Relaxed structures from a DFT study of these cases:
- B on Si's site with added H near the interface of HfO2 on Si(001)
- B on Si's site near the interface of HfO2 on Si(001)

They can include metastable forms and reference structures, such as a clean host or a free molecule. Learned potentials proposed many of the starting structures, and made any amorphous part.

A periodic cell (BH4Hf39O90Si103, charge +1), relaxed in HSE06:
237
Lattice="10.8885 0 0 0 10.8885 0 -0.3885 -0.5417 31.6355" pbc="T T T"
O 6.501 9.594 0.003
O 1.344 9.361 0.192
O 1.189 4.146 0.324
Si 7.644 8.407 0.409
Si 0.171 10.486 0.406
Si 5.384 10.74 0.457
Si 2.409 3.082 0.566
Si 5.841 4.977 0.74
Si 10.87 5.196 0.662
Si 2.402 8.233 0.72
Si 7.453 3.189 0.784
Si 1.235 1.322 1.693
Si 9.337 9.493 1.714
Si 6.541 1.354 1.892
Si 3.983 4.113 1.947
Si 6.696 6.809 1.908
Si 3.937 9.524 1.897
Si 9.308 4.046 1.953
Si 1.139 6.756 1.986
Si 8.023 -0.01 3.137
Si 2.55 0.029 3.192
Si 10.729 2.613 3.16
Si 5.283 8.137 3.241
Si 10.629 8.163 3.221
Si 5.216 2.674 3.318
Si 2.589 5.451 3.285
Si 8.047 5.488 3.313
Si 1.192 4.024 4.54
Si 1.158 9.535 4.534
Si 6.666 9.525 4.541
Si 3.865 1.325 4.65
Si 9.358 1.318 4.558
Si 6.63 4.082 4.596
Si 3.911 6.818 4.632
Si 9.377 6.818 4.672
Si 5.285 -0.038 5.936
Si 10.698 -0.025 5.943
Si 8.007 2.701 5.927
Si 10.755 5.404 5.939
Si 2.518 8.178 5.935
Si 2.513 2.705 5.976
Si 5.266 5.435 5.973
Si 7.98 8.18 5.966
Si 1.148 1.345 7.313
Si 6.632 1.342 7.292
Si 3.894 4.066 7.317
Si 9.373 4.061 7.286
Si 1.198 6.781 7.308
Si 6.625 6.815 7.313
Si 3.906 9.503 7.291
Si 9.343 9.52 7.324
Si 2.545 -0.015 8.635
Si 8.006 5.434 8.629
Si 7.976 -0.01 8.691
Si 5.266 2.697 8.67
Si 10.701 2.712 8.695
Si 2.548 5.426 8.699
Si 5.246 8.147 8.689
Si 10.703 8.137 8.667
Si 3.875 1.335 10.011
Si 9.319 1.369 10.042
Si 6.644 4.093 9.979
Si 9.346 6.77 10.02
Si 1.195 9.51 9.983
Si 6.585 9.533 10.047
Si 1.195 4.053 10.059
Si 3.924 6.761 10.059
Si 10.738 0.004 11.341
Si 5.229 0.027 11.44
Si 2.581 2.698 11.445
Si 7.942 2.743 11.405
Si 5.275 5.356 11.423
Si 10.708 5.418 11.416
Si 7.93 8.105 11.368
Si 2.545 8.156 11.368
Si 9.328 9.517 12.579
Si 1.249 6.757 12.715
Si 1.186 1.331 12.77
Si 6.402 1.596 12.765
Si 4.075 3.889 12.842
Si 9.332 4.074 12.776
Si 6.611 6.729 12.782
Si 3.857 9.506 12.764
Si 7.928 0.105 13.799
Si 10.678 8.157 13.965
Si -0.15 2.732 14.146
B 5.254 2.705 14.126
Si 2.681 5.37 14.08
Si 5.189 8.083 14.125
Si 2.565 0.019 14.19
Si 7.921 5.338 14.21
Si 6.628 9.623 15.096
Si 9.214 1.347 15.285
Si 4.088 1.483 15.325
Si 6.406 3.888 15.403
Si 9.417 6.756 15.374
Si 1.125 9.45 15.41
Si 1.288 4.096 15.465
Si 3.908 6.713 15.615
Si 8.072 8.376 16.424
Si 10.302 -0.275 16.542
Si 1.973 7.63 16.63
Si 5.504 0.048 16.7
Si 7.611 2.336 16.718
Si 0.315 5.879 16.697
Si 2.917 2.941 16.828
Si 5.134 5.152 17.065
O 9.147 9.499 17.154
O 6.623 1.117 17.276
O 6.918 7.707 17.288
O 3.983 4.012 17.54
H 8.262 2.957 17.897
O 4.898 9.979 17.879
O 10.568 0.408 18.006
H 2.173 8.036 18.037
O 2.313 2.204 18.138
O -0.021 5.412 18.195
O 5.765 5.706 18.466
Hf 5.972 7.985 19.053
Hf 9.228 10.223 19.303
Hf 1.006 1.389 19.433
O 7.733 8.95 19.387
O 3.914 7.888 19.547
O 1.669 10.286 19.519
Hf 3.676 10.011 19.676
O 10.585 2.829 19.757
O 8.594 6.129 19.841
O 8.089 0.885 19.869
O 4.339 1.065 19.941
O 5.994 2.997 20.041
Hf 10.128 4.841 19.955
Hf 3.971 3.17 20.248
O 10.116 8.738 20.295
Hf 6.851 4.93 20.445
O 2.501 4.557 20.478
O 5.506 9.71 20.555
O 8.527 3.762 20.653
O 6.532 7.09 20.716
O 10.495 0.37 20.756
Hf 6.257 0.877 20.771
O 2.107 1.986 21.027
O 4.832 5.049 21.045
Hf 3.341 6.611 21.128
Hf 8.398 7.833 21.16
Hf 9.222 1.993 21.373
O 0.356 5.271 21.529
Hf 0.864 9.571 21.46
O 1.53 7.639 21.566
O 2.951 10.069 21.604
O 7.622 9.882 21.869
O 7.325 1.912 22.183
O 4.062 2.873 22.253
Hf 1.666 3.808 22.277
O 4.435 7.67 22.298
O 9.151 6.348 22.411
O -0.211 2.813 22.54
O 6.915 4.933 22.491
O 5.246 0.439 22.622
Hf 3.2 0.848 22.733
O 10.195 8.733 22.835
Hf 5.708 9.106 22.751
O 3.052 5.439 22.921
Hf 0.171 6.763 22.993
O 1.097 -0.247 23.243
Hf 5.032 4.533 23.227
O 7.428 7.957 23.226
O 9.252 0.752 23.379
O 2.045 2.25 23.653
Hf 8.628 9.75 23.704
O 0.879 5.041 24.049
Hf 7.854 6.004 24.016
Hf 0.223 1.473 24.078
Hf 6.785 1.487 24.097
O 1.644 7.726 24.337
O 5.989 3.244 24.407
O 6.689 10.353 24.414
O 3.321 -0.268 24.477
O 5.753 5.991 24.51
O 4.995 8.581 24.744
O 9.947 6.645 24.831
Hf 2.627 5.991 24.941
O 3.682 4.246 25.078
O 8.562 4.416 25.215
Hf 1.674 9.574 25.256
O 0.265 2.852 25.533
O 5.136 1.328 25.585
O 8.879 9.606 25.691
O 0.751 0.399 25.779
O 8.002 1.51 25.754
Hf 10.53 4.795 25.763
O 7.67 7.042 25.835
Hf 4.805 10.265 25.884
Hf 5.696 7.248 26.101
Hf 4.398 2.996 26.393
O 1.427 5.653 26.536
O 3.674 6.826 26.482
Hf 9.433 7.766 26.561
O 0.365 8.712 26.724
O 3.077 9.484 26.771
Hf 7.819 3.284 26.855
O 5.955 4.171 26.906
O 6.242 9.183 27.04
Hf 8.041 -0.14 27.304
O 2.535 2.69 27.341
Hf 0.508 1.821 27.353
O 9.8 3.382 27.353
O 9.918 5.985 27.505
O 4.524 0.307 27.936
O 9.851 0.486 27.855
O 7.133 1.69 28.018
Hf 2.345 6.645 28.108
O 6.13 6.723 28.119
O 8.926 8.896 28.203
O 1.457 0.209 28.545
O 7.843 4.318 28.737
O 3.694 5.276 28.679
Hf -0.047 9.717 28.689
O 4.754 2.936 28.777
Hf 3.143 9.919 28.78
Hf 5.868 4.873 28.89
Hf 10.112 4.618 29.019
O 1.67 8.448 28.981
O 0.554 2.969 29.082
O 6.966 -0.455 29.173
Hf 2.528 3.608 29.161
O 1.223 5.351 29.179
Hf 6.39 8.475 29.172
Hf 5.665 1.15 29.269
O 4.419 8.473 29.273
O 7.491 7.385 30.522
O 10.237 10.233 30.522
O 4.488 0.01 30.68
O 2.773 2.448 30.77
O 5.387 4.841 30.814
H 7.286 2.296 30.949
O 9.794 5.106 30.916
H 2.666 7.007 31.207

A periodic cell (BH5Hf39O90Si103, charge -2), relaxed in r2SCAN:
238
Lattice="10.8885 0 0 0 10.8885 0 -0.3885 -0.5417 31.6355" pbc="T T T"
O 1.339 9.338 0.156
O 1.199 4.144 0.273
Si 7.641 8.38 0.387
Si 0.168 10.469 0.401
Si 5.369 10.714 0.437
Si 2.411 3.067 0.551
Si 7.449 3.17 0.746
Si 5.836 4.967 0.724
Si 10.873 5.182 0.655
Si 2.4 8.213 0.702
Si 1.24 1.305 1.688
Si 9.333 9.47 1.703
Si 6.541 1.332 1.863
Si 9.31 4.02 1.935
Si 3.983 4.097 1.937
Si 6.7 6.789 1.902
Si 3.936 9.499 1.89
Si 1.144 6.739 1.981
Si 8.021 -0.026 3.13
Si 2.557 0.009 3.195
Si 10.732 2.596 3.163
Si 5.289 8.119 3.244
Si 10.634 8.145 3.222
Si 5.223 2.653 3.308
Si 2.593 5.433 3.288
Si 8.055 5.464 3.311
Si 1.164 9.516 4.548
Si 9.361 1.297 4.566
Si 1.2 4.006 4.555
Si 6.636 4.058 4.604
Si 3.92 6.795 4.645
Si 6.672 9.509 4.552
Si 3.878 1.308 4.657
Si 9.387 6.795 4.679
Si 8.014 2.681 5.944
Si 5.297 -0.052 5.955
Si 10.704 -0.042 5.955
Si 2.528 2.687 5.991
Si 5.276 5.411 5.989
Si 10.766 5.388 5.958
Si 2.53 8.158 5.951
Si 7.991 8.162 5.975
Si 1.162 1.322 7.334
Si 6.643 1.325 7.329
Si 9.382 4.043 7.312
Si 1.214 6.762 7.341
Si 6.641 6.794 7.331
Si 3.918 9.485 7.317
Si 3.913 4.041 7.354
Si 9.356 9.498 7.351
Si 2.562 -0.026 8.658
Si 7.994 -0.033 8.72
Si 5.285 2.679 8.712
Si 10.716 2.691 8.714
Si 2.566 5.409 8.73
Si 8.019 5.42 8.652
Si 5.263 8.124 8.706
Si 10.719 8.122 8.697
Si 6.671 4.083 10.024
Si 1.219 9.494 10.025
Si 3.892 1.31 10.061
Si 9.353 1.34 10.083
Si 1.199 4.037 10.1
Si 3.941 6.753 10.106
Si 9.364 6.751 10.062
Si 6.61 9.49 10.084
Si -0.127 -0.023 11.379
Si 5.246 -0.029 11.445
Si 7.996 2.729 11.418
Si 5.297 5.352 11.449
Si 10.732 5.41 11.445
Si 2.56 8.139 11.405
Si 7.964 8.087 11.403
Si 2.587 2.685 11.463
H 5.279 2.649 11.695
Si 9.332 9.523 12.643
Si 6.297 1.699 12.68
Si 1.205 1.324 12.815
Si 4.156 3.808 12.841
Si 9.369 4.052 12.819
Si 1.28 6.732 12.773
Si 6.626 6.718 12.829
Si 3.889 9.478 12.813
Si 7.907 0.152 13.715
Si 10.703 8.14 13.96
Si 2.73 5.339 14.063
Si 2.6 0.018 14.22
Si -0.117 2.723 14.196
B 5.261 2.696 14.212
Si 7.951 5.315 14.234
Si 5.231 8.083 14.17
Si 6.706 9.634 15.118
Si 9.214 1.31 15.278
Si 4.117 1.458 15.45
Si 9.455 6.746 15.4
Si 1.143 9.442 15.42
Si 6.435 3.86 15.475
Si 1.339 4.103 15.525
Si 3.92 6.704 15.651
Si 8.121 8.361 16.387
Si 10.324 -0.273 16.521
Si 5.563 0.018 16.715
Si 7.652 2.295 16.747
Si 0.347 5.878 16.701
Si 1.986 7.629 16.653
Si 2.953 2.955 16.875
Si 5.164 5.154 17.078
O 9.189 9.489 17.194
O 7.002 7.67 17.314
O 6.679 1.073 17.376
O 4.03 4.014 17.672
H 8.342 2.909 17.916
O 4.992 9.911 17.945
O 10.588 0.431 18.009
H 2.136 8.068 18.063
O -0.003 5.441 18.231
O 2.388 2.295 18.288
O 5.799 5.731 18.501
Hf 5.977 8.007 18.976
Hf 9.221 10.234 19.269
Hf 0.986 1.392 19.415
O 7.702 8.998 19.403
O 1.671 10.296 19.533
O 3.912 7.89 19.562
Hf 3.68 10.002 19.66
O 10.58 2.847 19.776
O 8.585 6.168 19.843
O 8.087 0.902 19.877
O 4.306 1.072 19.937
Hf 10.12 4.867 19.94
O 5.955 3.012 20.018
Hf 3.911 3.181 20.094
O 10.103 8.755 20.289
Hf 6.816 4.973 20.38
O 2.462 4.567 20.457
O 8.491 3.784 20.609
O 5.474 9.751 20.615
Hf 6.238 0.93 20.739
O 6.508 7.14 20.71
O 10.484 0.383 20.768
O 2.065 1.973 21.047
O 4.802 5.077 21
Hf 3.336 6.627 21.102
Hf 8.37 7.851 21.142
Hf 9.21 2.026 21.34
O 0.34 5.28 21.535
Hf 0.854 9.592 21.451
O 1.511 7.653 21.562
O 2.945 10.082 21.618
O 7.607 9.906 21.888
O 7.316 1.96 22.158
O 4.017 2.911 22.188
Hf 1.67 3.806 22.249
O 4.415 7.674 22.309
O 9.133 6.359 22.413
O -0.228 2.828 22.547
O 6.885 4.969 22.454
O 5.251 0.51 22.628
Hf 3.208 0.898 22.686
Hf 5.688 9.129 22.718
O 10.174 8.741 22.842
O 3.034 5.442 22.912
Hf 0.158 6.771 22.979
Hf 5.011 4.529 23.167
O 7.396 7.965 23.231
O 1.055 -0.256 23.26
O 9.205 0.777 23.405
O 2.04 2.257 23.662
Hf 8.613 9.757 23.696
O 0.864 5.049 24.05
Hf 7.819 6.013 23.99
Hf 0.207 1.484 24.066
Hf 6.792 1.498 24.06
O 1.642 7.734 24.333
O 5.989 3.253 24.351
O 6.652 10.367 24.424
O 3.311 -0.238 24.46
O 5.711 5.989 24.499
O 4.96 8.59 24.74
O 9.937 6.662 24.83
Hf 2.62 5.991 24.925
O 3.656 4.233 25.078
O 8.54 4.425 25.201
Hf 1.666 9.594 25.227
O 0.245 2.864 25.526
O 5.131 1.357 25.585
O 8.845 9.619 25.694
O 0.736 0.412 25.786
O 7.984 1.518 25.762
Hf 10.513 4.811 25.751
O 7.647 7.044 25.828
Hf 4.795 10.286 25.86
Hf 5.67 7.258 26.078
Hf 4.369 2.997 26.401
O 1.411 5.658 26.533
O 3.659 6.827 26.481
Hf 9.41 7.778 26.55
O 0.344 8.723 26.707
Hf 7.795 3.289 26.835
O 3.061 9.498 26.76
O 5.934 4.181 26.886
O 6.228 9.204 27.039
Hf 8.005 -0.132 27.299
Hf 0.476 1.83 27.345
O 2.502 2.695 27.344
O 9.772 3.385 27.347
O 9.894 5.999 27.502
O 4.501 0.331 27.93
O 9.821 0.495 27.853
O 7.107 1.707 28.024
Hf 2.329 6.66 28.101
O 6.111 6.733 28.105
O 8.9 8.898 28.206
O 1.437 0.221 28.541
O 7.825 4.333 28.732
O 3.671 5.285 28.678
Hf -0.068 9.721 28.677
O 4.732 2.952 28.768
Hf 3.127 9.93 28.772
Hf 5.853 4.888 28.876
Hf 10.084 4.628 29.013
O 1.645 8.457 28.973
O 0.523 2.974 29.087
O 6.941 -0.445 29.181
Hf 2.498 3.617 29.162
O 1.197 5.365 29.174
O 4.388 8.458 29.244
Hf 6.369 8.479 29.173
Hf 5.638 1.166 29.278
O 7.489 7.36 30.49
O 10.225 10.226 30.512
O 4.452 -0.017 30.656
O 2.775 2.427 30.743
O 5.377 4.858 30.797
H 7.26 2.282 30.898
O 9.781 5.107 30.912
H 2.662 6.991 31.18
O 6.095 9.021 31.581

A periodic cell (BH5Hf39O90Si103, charge -2), relaxed in r2SCAN:
238
Lattice="10.8885 0 0 0 10.8885 0 -0.3885 -0.5417 31.6355" pbc="T T T"
O 1.348 9.32 0.15
O 1.22 4.129 0.257
Si 7.649 8.355 0.373
Si 0.18 10.452 0.402
Si 5.375 10.689 0.427
Si 2.428 3.047 0.539
Si 7.464 3.149 0.728
Si 5.849 4.944 0.722
Si 0.004 5.161 0.655
Si 2.411 8.193 0.689
Si 1.258 1.286 1.68
Si 9.343 9.444 1.692
Si 6.564 1.304 1.839
Si 9.327 3.994 1.923
Si 3.999 4.071 1.93
Si 6.716 6.766 1.894
Si 3.949 9.471 1.88
Si 1.163 6.717 1.974
Si 8.038 -0.052 3.116
Si 2.575 -0.014 3.179
Si 10.747 2.571 3.152
Si 5.302 8.093 3.233
Si 10.648 8.12 3.206
Si 5.25 2.62 3.281
Si 2.611 5.412 3.279
Si 8.075 5.441 3.295
Si 1.216 3.984 4.543
Si 1.181 9.492 4.531
Si 6.688 9.485 4.54
Si 3.902 1.283 4.632
Si 9.377 1.27 4.556
Si 6.656 4.027 4.578
Si 3.934 6.773 4.639
Si 9.405 6.769 4.665
Si 5.311 -0.078 5.94
Si 10.726 -0.066 5.94
Si 8.034 2.657 5.926
Si 10.78 5.368 5.949
Si 2.543 8.138 5.941
Si 2.563 2.663 5.958
Si 5.294 5.373 5.96
Si 8.009 8.133 5.958
Si 1.21 1.297 7.297
Si 6.663 1.301 7.305
Si 3.923 4.026 7.338
Si 9.402 4.016 7.301
Si 1.226 6.743 7.331
Si 6.659 6.744 7.297
Si 3.937 9.457 7.307
Si 9.37 9.478 7.328
Si 2.58 -0.052 8.645
Si 8.036 5.393 8.638
Si 8.01 -0.054 8.689
Si 5.295 2.659 8.687
Si 10.771 2.667 8.666
Si 2.579 5.391 8.718
Si 5.281 8.067 8.663
Si 10.728 8.104 8.68
Si 3.888 1.311 10.044
Si 9.392 1.33 10.014
Si 6.661 4.075 10.011
Si 9.368 6.731 10.047
Si 1.229 9.481 10.012
Si 6.614 9.454 10.022
Si 1.222 4.017 10.089
Si 3.955 6.725 10.095
Si 5.226 -0.103 11.349
Si 8.079 2.746 11.313
Si -0.119 -0.029 11.36
Si 10.734 5.39 11.433
Si 2.578 8.132 11.39
Si 7.958 8.069 11.38
Si 2.61 2.682 11.479
Si 5.289 5.32 11.466
Si 6.756 1.24 12.447
Si 9.394 9.444 12.61
Si 1.208 1.314 12.809
Si 9.355 4.058 12.826
Si 1.273 6.736 12.758
Si 6.624 6.711 12.82
Si 3.876 9.492 12.818
Si 4.032 3.923 12.941
H 5.863 2.179 13.641
Si 8.037 -0.009 13.797
Si -0.166 8.11 13.962
Si 2.676 5.382 14.119
Si 2.585 0.024 14.231
Si -0.122 2.725 14.181
Si 7.932 5.323 14.24
Si 5.216 8.079 14.154
B 5.04 2.904 14.367
Si 6.658 9.626 15.147
Si 9.207 1.339 15.291
Si 9.433 6.756 15.406
Si 1.125 9.45 15.426
Si 4.026 1.486 15.507
Si 6.385 3.952 15.529
Si 1.306 4.114 15.543
Si 3.906 6.721 15.664
Si 8.102 8.37 16.399
Si 10.311 -0.264 16.527
Si 5.522 0.053 16.712
Si 7.609 2.328 16.724
Si 0.312 5.893 16.707
Si 1.961 7.638 16.655
Si 2.924 3.001 16.911
Si 5.139 5.202 17.124
O 9.175 9.5 17.195
O 6.983 7.685 17.331
O 6.639 1.112 17.357
O 4.014 4.05 17.713
H 8.329 2.932 17.881
O 4.962 9.943 17.938
O 10.575 0.451 18.006
H 2.132 8.052 18.068
O -0.025 5.449 18.237
O 2.36 2.366 18.336
O 5.76 5.786 18.545
Hf 5.966 8.032 19.005
Hf 9.207 10.256 19.276
Hf 0.966 1.415 19.432
O 7.698 9.013 19.409
O 1.656 10.32 19.534
O 3.898 7.92 19.573
Hf 3.664 10.028 19.665
O 10.552 2.862 19.782
O 8.066 0.921 19.881
O 4.286 1.099 19.94
O 8.564 6.186 19.851
O 5.937 3.04 20.025
Hf 10.098 4.885 19.953
Hf 3.889 3.208 20.101
O 10.097 8.775 20.288
Hf 6.802 4.997 20.407
O 2.448 4.594 20.474
O 8.472 3.803 20.624
O 5.468 9.779 20.609
Hf 6.216 0.965 20.744
O 6.499 7.173 20.742
O 10.465 0.401 20.775
O 4.789 5.102 21.022
O 2.043 1.992 21.061
Hf 3.323 6.65 21.115
Hf 8.37 7.877 21.159
Hf 9.193 2.042 21.354
O 0.324 5.295 21.544
Hf 0.842 9.608 21.456
O 1.498 7.671 21.568
O 2.93 10.103 21.62
O 7.61 9.907 21.89
O 7.299 1.979 22.169
O 3.999 2.93 22.196
Hf 1.658 3.826 22.264
O 4.399 7.702 22.319
O 9.122 6.371 22.419
O 6.874 4.976 22.473
O 5.237 0.523 22.63
O -0.242 2.846 22.555
Hf 3.195 0.913 22.697
Hf 5.687 9.144 22.721
O 10.161 8.753 22.839
O 3.021 5.467 22.922
Hf 0.147 6.785 22.988
Hf 4.992 4.547 23.181
O 1.042 -0.239 23.264
O 7.394 7.981 23.251
O 9.193 0.794 23.407
O 2.028 2.273 23.673
Hf 8.606 9.773 23.707
Hf 7.813 6.026 24.003
Hf 0.195 1.5 24.073
Hf 6.783 1.512 24.075
O 0.856 5.064 24.058
O 1.63 7.753 24.338
O 5.953 3.259 24.369
O 6.65 10.382 24.418
O 3.301 -0.22 24.468
O 5.707 6.005 24.507
O 4.958 8.607 24.745
O 9.929 6.675 24.837
Hf 2.611 6.015 24.938
O 3.645 4.258 25.082
O 8.536 4.435 25.211
Hf 1.657 9.61 25.238
O 0.24 2.88 25.533
O 5.134 1.359 25.602
O 8.838 9.631 25.703
O 0.724 0.426 25.789
O 7.98 1.532 25.768
Hf 10.51 4.826 25.761
O 7.643 7.053 25.84
Hf 4.781 10.295 25.875
Hf 5.668 7.275 26.085
Hf 4.378 3.017 26.394
O 1.407 5.68 26.544
O 3.657 6.847 26.487
Hf 9.404 7.79 26.561
O 0.336 8.739 26.711
O 3.05 9.514 26.769
Hf 7.801 3.299 26.851
O 5.942 4.195 26.889
O 6.223 9.215 27.045
Hf 8.002 -0.123 27.312
O 2.508 2.707 27.34
Hf 0.478 1.842 27.351
O 9.778 3.399 27.357
O 9.891 6.012 27.512
O 4.499 0.333 27.944
O 9.818 0.511 27.861
O 7.105 1.712 28.034
Hf 2.342 6.676 28.117
O 6.112 6.741 28.107
O 8.896 8.912 28.213
O 1.436 0.233 28.543
O 7.829 4.339 28.742
O 3.68 5.292 28.679
Hf -0.069 9.734 28.679
O 4.736 2.959 28.761
Hf 3.126 9.941 28.793
Hf 5.858 4.897 28.882
Hf 10.097 4.64 29.021
O 1.639 8.471 28.978
O 0.533 2.984 29.09
O 6.935 -0.44 29.189
Hf 2.51 3.621 29.161
O 1.206 5.375 29.179
O 4.369 8.44 29.226
Hf 6.358 8.482 29.183
Hf 5.637 1.174 29.288
O 7.492 7.339 30.473
O 10.233 10.223 30.517
O 4.441 -0.043 30.648
O 2.792 2.412 30.729
O 5.375 4.848 30.799
H 7.27 2.267 30.876
O 9.792 5.102 30.921
H 2.667 6.977 31.16
O 6.094 8.992 31.552

A periodic cell (BH5Hf39O90Si103, charge -2), relaxed in r2SCAN:
238
Lattice="10.8885 0 0 0 10.8885 0 -0.3885 -0.5417 31.6355" pbc="T T T"
O 1.343 9.347 0.153
O 1.198 4.151 0.274
Si 7.646 8.388 0.388
Si 0.168 10.473 0.395
Si 5.38 10.726 0.442
Si 2.408 3.072 0.549
Si 10.87 5.189 0.649
Si 7.452 3.176 0.747
Si 5.837 4.971 0.722
Si 2.404 8.221 0.697
Si 1.237 1.311 1.682
Si 9.336 9.477 1.702
Si 6.546 1.341 1.871
Si 9.31 4.029 1.934
Si 3.982 4.103 1.933
Si 6.7 6.796 1.897
Si 3.939 9.509 1.884
Si 1.143 6.748 1.973
Si 8.025 -0.02 3.13
Si 2.556 0.018 3.187
Si 10.732 2.604 3.157
Si 5.29 8.128 3.237
Si 10.636 8.152 3.218
Si 5.223 2.663 3.308
Si 2.591 5.441 3.28
Si 8.055 5.474 3.306
Si 1.198 4.015 4.549
Si 1.165 9.526 4.54
Si 6.672 9.515 4.547
Si 9.364 1.306 4.561
Si 6.636 4.071 4.598
Si 3.918 6.807 4.633
Si 3.874 1.316 4.652
Si 9.385 6.805 4.674
Si 5.295 -0.045 5.946
Si 10.707 -0.032 5.949
Si 8.014 2.691 5.932
Si 2.529 8.169 5.939
Si 2.525 2.697 5.985
Si 5.274 5.426 5.975
Si 10.762 5.398 5.951
Si 7.989 8.169 5.973
Si 1.159 1.335 7.331
Si 6.644 1.335 7.313
Si 3.91 4.061 7.338
Si 9.377 4.052 7.304
Si 1.213 6.774 7.327
Si 6.632 6.804 7.328
Si 3.916 9.493 7.309
Si 9.355 9.51 7.34
Si 2.557 -0.022 8.649
Si 8.009 5.425 8.644
Si 7.992 -0.02 8.705
Si 5.283 2.693 8.689
Si 10.71 2.705 8.708
Si 2.566 5.424 8.717
Si 5.256 8.137 8.706
Si 10.719 8.131 8.681
Si 3.891 1.326 10.035
Si 6.662 4.083 10.025
Si 9.357 6.76 10.036
Si 1.215 9.501 10.017
Si 9.335 1.359 10.073
Si 1.21 4.045 10.082
Si 3.941 6.754 10.102
Si 6.603 9.519 10.071
Si -0.131 -0.002 11.366
Si 5.252 0.028 11.44
Si 7.967 2.731 11.435
Si 10.72 5.412 11.418
Si 7.947 8.087 11.377
Si 2.565 8.156 11.404
Si 2.598 2.695 11.452
Si 5.288 5.345 11.459
Si 9.331 9.519 12.607
Si 1.23 6.765 12.745
Si 1.207 1.333 12.806
Si 6.438 1.566 12.817
Si 9.374 4.062 12.817
Si 6.632 6.72 12.82
Si 3.881 9.532 12.802
Si 4.07 3.882 12.891
Si 7.942 0.095 13.805
Si 10.684 8.167 13.972
B 5.253 2.683 14.109
Si 2.653 5.356 14.054
Si 5.216 8.099 14.108
Si 2.574 0.025 14.223
Si -0.115 2.723 14.188
Si 7.961 5.324 14.222
H 5.256 5.491 14.738
Si 6.686 9.587 15.143
Si 9.234 1.321 15.308
Si 4.125 1.458 15.406
Si 6.364 3.932 15.396
Si 9.476 6.733 15.4
Si 1.155 9.424 15.439
Si 1.333 4.093 15.54
Si 4.079 6.547 15.517
Si 8.126 8.325 16.402
Si 10.335 10.592 16.52
Si 2.091 7.605 16.585
Si 5.556 0.023 16.706
Si 7.606 2.329 16.682
Si 0.389 5.91 16.701
Si 2.97 2.934 16.872
Si 5.169 5.112 17.154
O 9.18 9.479 17.188
O 6.66 1.093 17.35
O 7 7.647 17.335
O 4.032 3.954 17.755
H 8.285 2.959 17.858
O 4.98 9.927 17.939
O 10.592 0.412 18.005
H 2.179 8.038 18.007
O 2.361 2.22 18.232
O 0.019 5.462 18.226
O 5.81 5.702 18.57
Hf 5.983 7.992 19.003
Hf 9.223 10.226 19.262
Hf 0.985 1.374 19.41
O 7.707 8.988 19.411
O 1.67 10.278 19.536
O 3.919 7.879 19.568
Hf 3.679 9.992 19.65
O 10.588 2.839 19.765
O 8.087 0.893 19.87
O 4.308 1.064 19.941
Hf 10.131 4.861 19.92
O 8.595 6.165 19.853
O 5.963 3.001 20.041
Hf 3.925 3.172 20.097
O 10.112 8.747 20.277
Hf 6.828 4.964 20.405
O 2.47 4.555 20.457
O 8.502 3.777 20.605
O 5.474 9.737 20.608
Hf 6.243 0.919 20.738
O 6.52 7.14 20.741
O 10.482 0.373 20.767
O 2.073 1.968 21.036
O 4.806 5.066 21.025
Hf 3.334 6.612 21.104
Hf 8.392 7.846 21.149
Hf 9.213 2.02 21.332
Hf 0.856 9.577 21.445
O 0.338 5.266 21.527
O 1.51 7.639 21.565
O 2.944 10.076 21.616
O 7.605 9.897 21.891
O 7.322 1.95 22.156
O 4.021 2.897 22.2
Hf 1.669 3.79 22.242
O 4.408 7.664 22.312
O 9.13 6.339 22.42
O -0.226 2.812 22.543
O 6.889 4.948 22.474
O 5.257 0.495 22.626
Hf 3.217 0.889 22.679
Hf 5.691 9.11 22.712
O 10.155 8.718 22.822
O 3.028 5.429 22.913
Hf 0.154 6.753 22.976
Hf 5.008 4.514 23.176
O 7.4 7.958 23.246
O 1.04 -0.286 23.268
O 9.202 0.767 23.408
O 2.037 2.237 23.655
Hf 8.611 9.747 23.697
O 0.858 5.035 24.048
Hf 7.816 6.005 23.995
Hf 0.205 1.468 24.062
Hf 6.796 1.488 24.056
O 1.635 7.72 24.333
O 5.996 3.244 24.364
O 6.652 10.359 24.43
O 3.308 -0.251 24.455
O 5.704 5.982 24.503
O 4.961 8.579 24.737
O 9.934 6.652 24.833
Hf 2.616 5.978 24.922
O 3.652 4.22 25.076
O 8.538 4.415 25.2
Hf 1.664 9.584 25.218
O 0.239 2.851 25.523
O 5.126 1.347 25.578
Hf 10.508 4.798 25.747
O 8.847 9.607 25.694
O 0.738 0.401 25.787
O 7.984 1.509 25.762
O 7.641 7.028 25.84
Hf 4.798 10.277 25.85
Hf 5.664 7.249 26.078
Hf 4.367 2.985 26.399
O 1.406 5.639 26.529
O 3.651 6.817 26.48
Hf 9.407 7.767 26.55
O 0.344 8.711 26.709
Hf 7.788 3.283 26.828
O 3.064 9.484 26.754
O 5.926 4.177 26.886
O 6.227 9.198 27.038
Hf 8.002 -0.136 27.293
Hf 0.472 1.82 27.341
O 2.497 2.686 27.341
O 9.766 3.373 27.345
O 9.893 5.987 27.502
O 4.497 0.329 27.923
O 9.819 0.484 27.851
O 7.103 1.704 28.019
Hf 2.313 6.646 28.093
O 6.1 6.73 28.11
O 8.895 8.887 28.207
O 1.434 0.211 28.54
O 7.82 4.328 28.729
O 3.662 5.282 28.68
Hf -0.072 9.711 28.672
O 4.724 2.948 28.767
Hf 3.124 9.919 28.754
Hf 5.846 4.883 28.872
Hf 10.075 4.616 29.009
O 1.646 8.446 28.97
O 0.518 2.963 29.085
O 6.943 -0.445 29.176
Hf 2.492 3.61 29.157
O 1.188 5.354 29.173
Hf 6.378 8.479 29.169
Hf 5.633 1.162 29.271
O 4.401 8.478 29.265
O 7.494 7.365 30.494
O 10.219 10.223 30.508
O 4.469 0.006 30.669
O 2.77 2.428 30.743
O 5.375 4.857 30.796
H 7.264 2.285 30.902
O 9.774 5.106 30.908
H 2.666 6.996 31.179
O 6.107 9.034 31.592
